Simulation summary

Within r2SCAN+SOC, a neutral vacant Sb site in Ga$_{2}$Nb$_{5}$Sb (space group I4/mcm, no. 140) (32-atom cell, chemical potentials of the pure elements) (remark: doubtful: it includes the strain energy of another functional's geometry) is found to have a formation energy E$_{f}$ of 5.07 eV.

Within GGA-PBEsol, a neutral vacant Zn site (site 1 of 2) in Zn$_{3}$Pd (space group I4/mmm, no. 139) (zinc-rich, 36 atoms/cell) is found to have a formation energy E$_{f}$ of 1.09 eV.

Neutral antisite Ta on the Ir sublattice in IrTaSi (space group Pnma, no. 62) (24-atom cell, chemical potentials of the pure elements) was studied in HSE (remark: doubtful: it includes the strain energy of another functional's geometry), where its formation energy E$_{f}$ equals 2.40 eV.

A neutral H interstitial in Zn$_{6}$MgO$_{7}$ (space group R3m, no. 160) (42-atom cell, chemical potentials of the pure elements) was studied in HSE (remark: doubtful: it includes the strain energy of another functional's geometry), where its formation energy E$_{f}$ equals 1.73 eV.

Neutral antisite Ga on the Mg sublattice in GaIr$_{2}$Mg$_{2}$ (space group P4/mbm, no. 127) (40-atom cell, chemical potentials of the pure elements) was studied in vdW-DF-C09 (remark: doubtful: it includes the strain energy of another functional's geometry), where its formation energy E$_{f}$ equals 0.46 eV.

Within GGA-PBEsol, a neutral vacant Fe site (next to 6 Co and 6 Ni) in Ni$_{3}$PtCo$_{2}$Fe$_{2}$ (space group Pmm2, no. 25) (32-atom cell, chemical potentials of the pure elements) is found to have a formation energy E$_{f}$ of 2.39 eV.

Within GGA-PBEsol, neutral antisite In on the Sc sublattice in ordered In$_{0.5}$Sc$_{0.5}$N (space group Pmc2$_{1}$, no. 26) (32-atom cell, chemical potentials of the pure elements) is found to have a formation energy E$_{f}$ of 3.55 eV.

A neutral vacant Cr site in AlCr$_{4}$AgS$_{8}$ (space group F$\bar{4}$3m, no. 216) (28-atom cell, chemical potentials of the pure elements) was studied in r2SCAN+rVV10 (remark: not the ground state), where its formation energy E$_{f}$ equals 4.78 eV.

A neutral As vacancy (site 2 of 7) in In3GaAl3As7 (space group Imm2) (28-atom cell, from the pure elements) was studied in PET-MAD-S 1.6 (machine-learned potential), where its formation energy E$_{f}$ equals 3.98 eV.

Within r²SCAN, a neutral Hf interstitial in Ba2HfZrO6 (space group Fm-3m) (40-atom cell, from the pure elements) (remark: doubtful: two programs disagree under PBEsol) is found to have a formation energy E$_{f}$ of 8.29 eV.

A neutral vacant Mo site in MoW$_{2}$Ge$_{2}$Si$_{4}$ (space group I4mm, no. 107) (36-atom cell, chemical potentials of the pure elements) was studied in HSE (remark: doubtful: it includes the strain energy of another functional's geometry), where its formation energy E$_{f}$ equals 3.99 eV.

A neutral vacant Nb site (site 1 of 2) in Nb$_{2}$TiPtS$_{8}$ (space group P3m1, no. 156) (36-atom cell, chemical potentials of the pure elements) was studied in rVV10, where its formation energy E$_{f}$ equals 4.67 eV.

Neutral antisite Al on the In sublattice (site 4 of 4) in Al$_{2}$GaIn$_{4}$As$_{7}$ (space group R3m, no. 160) (42-atom cell, chemical potentials of the pure elements) was studied in r²SCAN, where its formation energy E$_{f}$ equals -0.58 eV.

Within GGA-PBEsol, a neutral In-on-Sn antisite in Sr2PdIn2Sn4 (space group I4/mmm) (36-atom cell, from the pure elements) is found to have a formation energy E$_{f}$ of 0.00 eV.

Within r²SCAN, neutral antisite Ca on the La sublattice in Co$_{4}$LaCa (space group F$\bar{4}$3m, no. 216) (24-atom cell, chemical potentials of the pure elements) is found to have a formation energy E$_{f}$ of 0.01 eV.

A neutral Zr vacancy (site 2 of 5) in HfZr12Al3 (space group P4/mmm) (32-atom cell, from the pure elements) was studied in r²SCAN, where its formation energy E$_{f}$ equals 1.98 eV.

Within HSE, a neutral Ag-on-In antisite in Ag4InBi (space group F-43m) (24-atom cell, from the pure elements) (remark: doubtful: it includes the strain energy of another functional's geometry) is found to have a formation energy E$_{f}$ of 0.41 eV.

A neutral N interstitial in Zr$_{4}$AsN$_{2}$S (space group P$\bar{6}$m2, no. 187) (32-atom cell, chemical potentials of the pure elements) was studied in PET-MAD-S 1.6 (machine-learned potential), where its formation energy E$_{f}$ equals 1.86 eV.

A neutral Nb-on-Ta antisite in TaNbW6 (space group Cmmm) (32-atom cell, from the pure elements) was studied in r²SCAN, where its formation energy E$_{f}$ equals 0.13 eV.

Neutral antisite Ti on the Zr sublattice (site 2 of 2) in CrTi$_{2}$Zr$_{2}$N$_{5}$ (space group R3m, no. 160) (40-atom cell, chemical potentials of the pure elements) was studied in r2SCAN+rVV10 (remark: doubtful: it includes the strain energy of another functional's geometry), where its formation energy E$_{f}$ equals 0.00 eV.

A neutral vacant Pt site (4-fold site) in NiPt$_{3}$Ca$_{2}$Ge$_{4}$ (space group P$\bar{4}$m2, no. 115) (30-atom cell, chemical potentials of the pure elements) was studied in GGA-PBEsol, where its formation energy E$_{f}$ equals 1.46 eV.

Within optPBE-vdW, a neutral vacant W site (site 2 of 3) in W$_{3}$Si$_{5}$C$_{8}$ (space group Cm, no. 8) (32-atom cell, chemical potentials of the pure elements) (remark: doubtful: it includes the strain energy of another functional's geometry) is found to have a formation energy E$_{f}$ of 1.68 eV.

A neutral vacant Ir site in IrV$_{6}$Ge (space group Pm$\bar{3}$, no. 200) (32-atom cell, chemical potentials of the pure elements) was studied in rev-vdW-DF2 (remark: doubtful: it includes the strain energy of another functional's geometry), where its formation energy E$_{f}$ equals 4.89 eV.

Within HSE, a neutral vacant Y site in YPo (space group Fm$\bar{3}$m, no. 225) (yttrium-rich, 32 atoms/cell) (remark: doubtful: it includes the strain energy of another functional's geometry) is found to have a formation energy E$_{f}$ of -0.62 eV.